Tl2HgSiSe4 (I-42m) was studied in r²SCAN + SOC (remark: The undoped crystal's own electrons and holes change the coefficient by 10 μV/K or more up to 10¹⁸ per cm³ at 900 K, and the second set's often at heavier doping and lower temperature too. Those values hang on the gap, and on giving electrons and holes the same relaxation time. r2SCAN usually makes a gap too narrow. HSE06 gives these bands a gap of 1.10 eV), where its undoped Seebeck coefficient α at 600 K (scattering rate ∝ DOS) equals -482 μV K⁻¹ and its undoped Seebeck coefficient α at 900 K (scattering rate ∝ DOS) equals -372 μV K⁻¹. Within r²SCAN+rVV10, intermetallic BaCaMgBi2 (Cmc2_1) is found to have an average Ba vibrational frequency ωav of 74 cm⁻¹, an average Ca vibrational frequency ωav of 154 cm⁻¹, an average Mg vibrational frequency ωav of 207 cm⁻¹ and an average Bi vibrational frequency ωav of 71 cm⁻¹. Within r²SCAN + SOC, mobile holes (h⁺) in alpha-ZnMoO4 (remark: The holes are so heavy that they may hop rather than move in bands, which the calculation assumes) is found to have a Seebeck coefficient α for a doping density of 1e+18/cm³ at 600 K of 780 μV K⁻¹, a Seebeck coefficient α for a doping density of 1e+19/cm³ at 600 K of 582 μV K⁻¹, a Seebeck coefficient α for a doping density of 1e+20/cm³ at 600 K of 384 μV K⁻¹ and a Seebeck coefficient α for a doping density of 1e+21/cm³ at 600 K of 185 μV K⁻¹. Within r²SCAN, calcium bismuth gallium oxide (Ca2BiGaO6) (P2_1/c) is found to have an RMS atomic displacement (Ca, a axis, 298 K) of 0.082 Å, an rms displacement of Ca along the b axis at 298 K of 0.078 Å, a Ca c-axis RMS displacement at 298 K of 0.086 Å, an RMS atomic displacement (Bi, a axis, 298 K) of 0.058 Å, an rms displacement of Bi along the b axis at 298 K of 0.055 Å and a Bi c-axis RMS displacement at 298 K of 0.057 Å. Within r²SCAN, barium molybdenum selenide (BaMo6Se6) (P-6) is found to have an average volume per atom of 24.3 Å³ per atom. HfZr2Ni4Bi2Sb2 (I-42m) was studied in r²SCAN, where its highest lattice vibrational frequency equals 252 cm⁻¹, its highest zone-center longitudinal optical phonon frequency equals 252 cm⁻¹, its first moment of the normalized phonon density of states equals 161 cm⁻¹, its Debye temperature from the mean lattice vibrational frequency equals 308 K, its largest frequency gap in the phonon band structure equals 8 cm⁻¹ and its zero-point energy correction equals 29.8 meV per atom. Within r²SCAN, AgMo6Se8 (R-3) is found to have a first-neighbor distance r(Mo–Se) of 2.54 Å and a first-neighbor distance r(Ag–Se) of 2.55 Å. barium praseodymium scandium oxide (BaPr2Sc2O7) (P4_2/mnm) was studied in r²SCAN, where its O c-axis RMS displacement at 298 K equals 0.087 Å and its rms displacement of O perpendicular to c at 298 K equals 0.085 Å.